Crystal & Space group & Case & Method & Remark & Result \\
\hline
ZnSe & - & Ta_Zn defect, under the most favourable growth conditions for the dopant, Δμ_Ta = -0.16 eV and Δμ_Zn = -0.38 eV relative to the elemental phases & r²SCAN with HSE06 band edges & not checked against measurements & charge-state +2 formation energy (E_F at the VB maximum) -0.08 eV; charge-state +1 formation energy (E_F at the VB maximum) 0.79 eV; energy of defect formation with the Fermi level at the gap centre 2.00 eV \\
InN & - & H_i defect, under the most favourable growth conditions for the dopant, Δμ_H = -0.71 eV relative to the elemental phase & r²SCAN with HSE06 band edges + a hydrogenic model with r²SCAN's band mass & an unsure finite-size correction; not checked against measurements & charge-state 0 formation energy (E_F at the VB maximum) 0.51 eV \\
4H-SiC & - & B_i defect, under the most favourable growth conditions for the dopant, Δμ_B = -0.03 eV relative to the elemental phase & r²SCAN with HSE06 band edges & a lower state may be missing; an unsure finite-size correction; not checked against measurements & charge-state +3 formation energy (E_F at the VB maximum) 1.29 eV \\
anatase (TiO2) & - & Li_Ti defect, under the most favourable growth conditions for the dopant, Δμ_Li = -3.08 eV and Δμ_Ti = -7.8 eV relative to the elemental phases & r²SCAN with HSE06 band edges & not checked against measurements & charge-state +2 formation energy (E_F at the VB maximum) 2.57 eV; charge-state +1 formation energy (E_F at the VB maximum) 3.32 eV; charge-state 0 formation energy (E_F at the VB maximum) 4.48 eV; charge-state -3 formation energy (E_F at the VB maximum) 8.42 eV; energy of defect formation with the Fermi level at the gap centre 2.97 eV \\
wurtzite AlN & P63mc & La on Al's site, in the growth that favours it most, with chemical potentials relative to the elements of -2.05 eV for La and -2.23 eV for Al & r²SCAN with HSE06 band edges & not converged with the cell's size; not checked against measurements & charge-state 0 formation energy (E_F at the VB maximum) 3.15 eV; charge-state -1 formation energy (E_F at the VB maximum) 8.98 eV; charge-state -2 formation energy (E_F at the VB maximum) 15.18 eV; energy of defect formation with the Fermi level at the gap centre 3.15 eV \\
CaF2 & Fm-3m & Na on Ca's site, in the growth that favours it most, with chemical potentials relative to the elements of -4.82 eV for Na and -10.54 eV for Ca & r²SCAN with HSE06 band edges + a polaron self-interaction correction & not checked against measurements & charge-state 0 formation energy (E_F at the VB maximum) 0.60 eV \\
ZrHfO4 & Cmmm & Ga_Hf defect, under the most favourable growth conditions for the dopant, Δμ_Ga = -3.57 eV and Δμ_Hf = -9.21 eV relative to the elemental phases & r²SCAN with HSE06 band edges + a polaron self-interaction correction & the host itself is unstable; the chemical potentials are unsure; not checked against measurements & charge-state 0 formation energy (E_F at the VB maximum) 2.21 eV \\
monoclinic ZrO2 & P2_1/c & C_i defect, under the most favourable growth conditions for the dopant, Δμ_C = 0 eV relative to the elemental phase & r²SCAN with HSE06 band edges & a lower state may be missing; not checked against measurements & charge-state +3 formation energy (E_F at the VB maximum) -3.01 eV; charge-state +2 formation energy (E_F at the VB maximum) -1.45 eV; charge-state +1 formation energy (E_F at the VB maximum) 2.00 eV; charge-state 0 formation energy (E_F at the VB maximum) 5.54 eV; energy of defect formation with the Fermi level at the gap centre 3.75 eV \\
zinc-blende GaAs & F-43m & Ca on Ga's site, with the pure elements as reservoirs & HSE & not checked against measurements & charge-state +1 formation energy (E_F at the VB maximum) 1.11 eV \\
2H-MoS2 & P63/mmc & Hf on Mo's site, in the growth that favours it most, with chemical potentials relative to the elements of -2.44 eV for Hf and 0 eV for Mo & r²SCAN+rVV10 with HSE06 band edges & not checked against measurements & charge-state 0 formation energy (E_F at the VB maximum) 1.69 eV; charge-state -1 formation energy (E_F at the VB maximum) 2.06 eV; charge-state -2 formation energy (E_F at the VB maximum) 2.85 eV; energy of defect formation with the Fermi level at the gap centre 1.32 eV \\
Si2ON2 & Cmc2_1 & Pt_i defect, chemical potentials referenced to the elemental phases & HSE & a lower state may be missing; a hybrid suits this metal reservoir poorly; not checked against measurements & charge-state -4 formation energy (E_F at the VB maximum) 26.25 eV \\
α-SnO & P4/nmm & S on O's site, in the growth that favours it most, with chemical potentials relative to the elements of -1.04 eV for S and -2.93 eV for O & r²SCAN+rVV10 with HSE06 band edges & an unsure finite-size correction; not checked against measurements & charge-state 0 formation energy (E_F at the VB maximum) 1.53 eV; energy of defect formation with the Fermi level at the gap centre 1.53 eV \\
cubic diamond (C) & - & Ce_C defect, under the most favourable growth conditions for the dopant, Δμ_Ce = -1.17 eV and Δμ_C = 0.12 eV relative to the elemental phases & r²SCAN with HSE06 band edges & not converged with the cell's size; an unsure finite-size correction; not checked against measurements & charge-state +2 formation energy (E_F at the VB maximum) 16.46 eV \\
zinc-blende GeSi & - & Cd_Ge defect, under the most favourable growth conditions for the dopant, Δμ_Cd = 0 eV and Δμ_Ge = 0 eV relative to the elemental phases & r²SCAN with HSE06 band edges & not checked against measurements & charge-state 0 formation energy (E_F at the VB maximum) 2.41 eV; charge-state -1 formation energy (E_F at the VB maximum) 2.82 eV; charge-state -2 formation energy (E_F at the VB maximum) 3.62 eV; energy of defect formation with the Fermi level at the gap centre 2.27 eV \\
MgO & - & Pb_Mg defect, under the most favourable growth conditions for the dopant, Δμ_Pb = 0 eV and Δμ_Mg = -3.45 eV relative to the elemental phases & r²SCAN with HSE06 band edges & not checked against measurements & charge-state +1 formation energy (E_F at the VB maximum) 0.92 eV; charge-state 0 formation energy (E_F at the VB maximum) 4.07 eV; energy of defect formation with the Fermi level at the gap centre 4.07 eV \\
tungstenite (WS2) & P6_3/mmc & Pb_W defect, under the most favourable growth conditions for the dopant, Δμ_Pb = -1.34 eV and Δμ_W = -2.74 eV relative to the elemental phases & r²SCAN+rVV10 with HSE06 band edges & a lower state may be missing; not checked against measurements & charge-state +1 formation energy (E_F at the VB maximum) 5.55 eV; charge-state 0 formation energy (E_F at the VB maximum) 5.51 eV \\